DFT results

Ta5Ti3C8 [C222], neutral C vacancy (site 3 of 3), 32-atom cell; HSE06; density of states within about 0.4 eV of the Fermi level 0.239 states/eV per atom
filled skutterudite SrRu4Sb12, As substitutional on Sb, 1 in 24; HSE06; substitution energy 0.06 eV
tetragonal Hf2RuZn [No. 123], neutral Hf vacancy, 32-atom cell, from the pure elements; SevenNet-l3i5 (machine-learned potential); defect formation energy 2.12 eV
tetragonal Nb5Cr4Al [No. 123]; PBEsol; lowest optical phonon at the zone centre (negative if imaginary) 42.34 cm⁻¹
orthorhombic Sr2CaPd4In3 [No. 21], Y substitutional on Sr, 1 in 6; HSE06; density of states within about 0.4 eV of the Fermi level 0.462 states/eV per atom
tetragonal RhPd8 [No. 139]; PBEsol; density of states within about 0.4 eV of the Fermi level 1.751 states/eV per atom
tetragonal Cd2SeTe [No. 122]; HSE06; shear modulus (Hill average) 15.60 GPa; Young's modulus (Hill average) 41.98 GPa; elastic constant C11 56.92 GPa; elastic constant C12 38.47 GPa; elastic constant C13 39.25 GPa; elastic constant C33 58.96 GPa
cubic NaTl2AlF6 [No. 225], Hg substitutional on Tl, 1 in 8; r2SCAN+D3(BJ); calculated widest gap near the Fermi level 2.988 eV; calculated gap between filled and empty levels 0.696 eV
monoclinic TlGe3SbTe5 [No. 8], I substitutional on Te (site 3 of 5), 1 in 15; r2SCAN; substitution energy 0.35 eV
trigonal BaAlSiH [No. 156]; SCAN0; median energy of the optical transitions 4.296 eV
cubic TiPdNiAl [No. 216], neutral Ti antisite on the Ni site, 32-atom cell; PBEsol+SOC; density of states within about 0.4 eV of the Fermi level 0.838 states/eV per atom; net spin moment of the cell 0.006 μB; largest spin moment on one atom 0.002 μB
tetragonal TaNb14Mo [No. 123], neutral interstitial N atom, 32-atom cell; r2SCAN; largest shift of a host atom 0.393 Å
orthorhombic Zr2Zn3Ga3 [No. 47], Si substitutional on Ga (next to 2 Ga, 6 Zn and 4 Zr), 1 in 12; HSE06; substitution energy 0.28 eV
monoclinic Hf4Se5Te3 [No. 6], freestanding sheet, 1 layer; HSE06+D3(BJ) (remark: doubtful: this k-mesh is coarse for a metal); electron affinity 4.82 eV
hexagonal Ni3Sn [No. 194], Co substitutional on Sn, 1 in 6; PBEsol; substitution energy 1.58 eV
monoclinic Cd4MgS3Se2 [No. 8]; SevenNet-0 (machine-learned potential); elastic Debye temperature 190.8 K